Computed values

With DFT-PBEsol, we obtain for Cu2ZnSiS2Se2 (Fmm2, orthorhombic) (under biaxial strain of -1% in the (001) plane) (remark: without LO-TO splitting) a highest-frequency Γ mode without LO–TO splitting of 459 1/cm.
Calculations on Ti3Mo3RhCu (R3, rhombohedral) with PET-MAD-S 1.6 (machine-learned potential) (remark: without LO-TO splitting) yield a highest-frequency Γ mode without LO–TO splitting of 315 1/cm.
Calculations on Ta5Rh (P4/mmm, tetragonal) with hybrid DFT (HSE06) (remark: without LO-TO splitting) yield a highest-frequency Γ mode without LO–TO splitting of 193 1/cm.
With DFT (LDA), we obtain for KNaZn2P2 (P4mm) (remark: without LO-TO splitting) a highest-frequency Γ mode without LO–TO splitting of 299 1/cm.
With PET-OMat-S (machine-learned potential), we obtain for LaOsSi3 (I4mm) (-3% biaxial strain in the (001) plane) (remark: without LO-TO splitting) a highest-frequency Γ mode without LO–TO splitting of 409 1/cm.
Calculations on Co3N (P-6m2) with DFT-PBEsol (remark: without LO-TO splitting) yield a highest-frequency Γ mode without LO–TO splitting of 553 1/cm.
With DFT-PBEsol, we obtain for LiMg2AlO4 (I-42m, tetragonal) (remark: without LO-TO splitting) a highest-frequency Γ mode without LO–TO splitting of 689 1/cm.
Calculations on Sc2HfP2 (Immm) with DFT-PBEsol (remark: without LO-TO splitting) yield a highest-frequency Γ mode without LO–TO splitting of 392 1/cm.